Computed values

Crystal, Space group, System, Theory, Remark, Result
K2PtS2, "Immm, No. 71", -, the Bethe-Salpeter equation (on r2SCAN's bands), -, "lowest singlet exciton binding energy from the Bethe–Salpeter equation 0.956 eV; energy of the first bright exciton relative to the lowest singlet exciton 593 meV; energy of the first non-dark singlet exciton relative to the lowest singlet 588 meV; total oscillator strength density of the lowest-lying bright exciton 0.17 per nm³; f_osc (first bright exciton, optimal polarization) 0.5 per nm³; exciton singlet–triplet splitting 326.7 meV"
K2MgAu2, "Immm, No. 71", -, r2SCAN+rVV10, -, net magnetic moment μ 0.00 μB per atom
NaLiV2Mo2O12, "P1, No. 1", -, "HSE06, on the structure from r2SCAN+rVV10", -, ε∞ (HSE06) 4.91
OsAs2P2, "P2_1/c, No. 14", temperature: 300, r2SCAN, -, "largest principal value of the r2SCAN BTE lattice thermal conductivity tensor at 300 K 27.44 W/m·K; isotopically pure average lattice thermal conductivity at 300 K (r2SCAN, BTE) 26.07 W/m·K; fractional four-phonon contribution to the inverse lifetime of heat-carrying phonons at 300 K from Boltzmann transport theory at the r2SCAN level 2.9 %; phonon MFP at 50% of cumulative κL at 300 K from the Boltzmann transport equation with r2SCAN 126.3 nm; BTE-calculated LTC along the a axis at 300 K using r2SCAN 25.23 W/m·K; lattice thermal conductivity along the b axis at 300 K (BTE, r2SCAN) 25.89 W/m·K"
Cs3InSbAs, Ima2, -, r2SCAN+rVV10, -, shear modulus 7 GPa; tensile modulus 18 GPa
bixbyite-type Al2O3, -, -, a fit to the RPA's screening (on r2SCAN's bands), -, inverse range of the dielectric screening 1.48 Å⁻¹
Zn4As2Br3, "Pa-3, No. 205", temperature: 300, r2SCAN, -, "largest principal value of the r2SCAN BTE lattice thermal conductivity tensor at 300 K 0.95 W/m·K; isotopically pure average lattice thermal conductivity at 300 K (r2SCAN, BTE) 0.96 W/m·K; fractional four-phonon contribution to the inverse lifetime of heat-carrying phonons at 300 K from Boltzmann transport theory at the r2SCAN level 8.9 %; phonon MFP at 50% of cumulative κL at 300 K from the Boltzmann transport equation with r2SCAN 40.6 nm; BTE-calculated LTC along the a axis at 300 K using r2SCAN 0.95 W/m·K; lattice thermal conductivity along the b axis at 300 K (BTE, r2SCAN) 0.95 W/m·K"
Zr7N6H2, "R-3m, No. 166", -, r2SCAN, -, shear modulus 132 GPa; tensile modulus 333 GPa
Sc3CoRu3In, "R-3m, No. 166", -, r2SCAN, -, ρ_calc 7.86 g cm⁻³; energy above the convex hull of competing phases 53 meV per atom; E_coh 5.19 eV per atom; D(EF) 0.56 per eV per atom
Sc2O2S, "P-3m1, No. 164", "temperature: 300, grain: 20", HSE06, -, "lattice thermal conductivity along the most conductive direction at 300 K from the Boltzmann transport equation with HSE06 15.97 W/m·K; average isotopically pure lattice thermal conductivity at 300 K (BTE, HSE06) 14.40 W/m·K; four-phonon scattering fraction for heat-carrying phonons at 300 K (BTE, HSE06) 5.6 %; phonon mean free path at 50% cumulative lattice thermal conductivity at 300 K (BTE, HSE06) 22.6 nm; 300 K lattice thermal conductivity (LTC) along a from the Peierls–Boltzmann equation using HSE06 15.97 W/m·K; b-axis lattice thermal conductivity at 300 K (HSE06, phonon BTE) 15.97 W/m·K"
Ag2CuO4, P21, -, r2SCAN+U, -, net magnetic moment μ 0.00 μB per atom
SrAg6Al4Ge2O12, "C2/m, No. 12", -, r2SCAN, -, volume 12.4 A^3/atom
TmTh2Pt2AgSn3, "Amm2, No. 38", -, r2SCAN+rVV10, -, ρ_calc 11.86 g cm⁻³; energy above the convex hull of competing phases 114 meV per atom; D(EF) 0.42 per eV per atom
CaNb2O6, Pbcn, -, HSE06, -, calculated bandgap 5.34 eV
La2Hf2O7, "Fd-3m, No. 227", temperature: 300, "Boltzmann equation in PET-MAD, on a structure that the potential relaxed and DFT didn't", -, "ratio of coherences' conductivity κC to total lattice thermal conductivity at 300 K (Boltzmann equation, machine-learned force field) 25.41 %; fractional four-phonon scattering rate Γ4/Γ_tot of heat-carrying phonons at 300 K from the Boltzmann transport equation (BTE) using an ML interatomic potential 14.8 %; phonon MFP at 50% of cumulative κL at 300 K from the Boltzmann transport equation with an MLIP 5.0 nm; a-axis lattice thermal conductivity at 300 K (BTE, machine-learned potential) 2.32 W/m·K; κ_lat along the b axis at 300 K from the phonon Boltzmann equation with a machine-learned potential 2.32 W/m·K; c-axis lattice thermal conductivity at 300 K from the Boltzmann transport equation with a machine-learned potential 2.32 W/m·K"
SrPt2Ge2, P21/c, -, r2SCAN, -, ρ_calc 10.48 g cm⁻³; energy above the convex hull of competing phases -67 meV per atom; E_coh 5.04 eV per atom; D(EF) 0.37 per eV per atom
V5Mn7Fe4, "P-43m, No. 215", -, r2SCAN, -, shear modulus 65 GPa; tensile modulus 151 GPa
CsRbHf6O13, "Cm, No. 8", -, HSE06, -, calculated bandgap 6.05 eV
Li3AuCdAlAs3, "C222_1, No. 20", -, HSE06, -, volume 18.7 A^3/atom
CaLa4N4, "I4/m, No. 87", -, r2SCAN, the magnetic order is undecided, net magnetic moment μ 0.11 μB per atom
Li3VS4, P-43m, -, r2SCAN+rVV10, -, E_form -1.23 eV per atom
MoO(SO4), "P-1, No. 2", -, r2SCAN+U, -, bulk elastic modulus 66 GPa
AuScTe, P4/nmm, -, r2SCAN, -, shear modulus 19 GPa; tensile modulus 54 GPa
MnCoZn2, "Immm, No. 71", -, r2SCAN, -, shear modulus 59 GPa; tensile modulus 152 GPa
Co3Pt, "Pm-3m, No. 221", "double counting: fixed, bands: r2scan, kelvin: 600", r2SCAN+DMFT at 600 K with a fixed double counting, -, change in resistivity ρ on lowering the assumed scattering rate from Γ to Γ/10 40 %; paramagnetic DMFT electronic thermal conductivity at 600 K 51.3 W/m·K
LuCu2ScO4, "P-3m1, No. 164", -, r2SCAN+U, -, ρ_calc 6.26 g cm⁻³; energy above the convex hull of competing phases 33 meV per atom
PtTl2, "I4/mcm, No. 140", -, "r2SCAN, intrinsic part, bands filled at 300 K", -, "spin-Hall conductivity (SHC) at the r²SCAN level 900 ħ/e S/cm; unconventional spin Hall conductivity (r²SCAN, spin polarisation along the spin flow) 213 ħ/e S/cm"
Ag2CdSiTe4, "I-42m, No. 121", "temperature: 600, bands: hse06, carriers: electrons, doping: 19", r2SCAN's bands fitted to HSE06's (with spin-orbit coupling), -, HSE06+SOC band gap of the bands used 0.90 eV
CuZn2GaS4, "I-4, No. 82", temperature: 300, "Boltzmann equation in PET-MAD, on a structure that the potential relaxed and DFT didn't", -, "ratio of coherences' conductivity κC to total lattice thermal conductivity at 300 K (Boltzmann equation, machine-learned force field) 1.37 %; fractional four-phonon scattering rate Γ4/Γ_tot of heat-carrying phonons at 300 K from the Boltzmann transport equation (BTE) using an ML interatomic potential 19.9 %; phonon MFP at 50% of cumulative κL at 300 K from the Boltzmann transport equation with an MLIP 223.6 nm; a-axis lattice thermal conductivity at 300 K (BTE, machine-learned potential) 10.96 W/m·K; κ_lat along the b axis at 300 K from the phonon Boltzmann equation with a machine-learned potential 10.96 W/m·K; c-axis lattice thermal conductivity at 300 K from the Boltzmann transport equation with a machine-learned potential 10.28 W/m·K"
La2O2(O2), Immm, -, "r2SCAN, of the electrons alone, at long wavelengths", -, RI 1.944; optical birefringence 0.097
Ca2RhO4, Cmce, -, r2SCAN, -, ρ_calc 4.74 g cm⁻³; energy above the convex hull of competing phases 49 meV per atom; E_coh 5.23 eV per atom; D(EF) 0.41 per eV per atom
Be3WN4, "P-43m, No. 215", temperature: 300, Boltzmann equation in r2SCAN, -, "average lattice thermal conductivity at 300 K (r2SCAN) 54.4 W/m·K; lattice contribution to the thermal conductivity along the least conducting axis at 300 K, calculated by solving the BTE with the r²SCAN functional 54.41 W/m·K; ratio of maximum to minimum directional lattice thermal conductivity at 300 K from the Boltzmann transport equation with the r2SCAN functional 1.00; mean phonon Γ/ω at 300 K (r2SCAN BTE) 0.43 %; Wigner coherence term as a fraction of the total lattice thermal conductivity at 300 K (r2SCAN, Boltzmann transport) 0.64 %"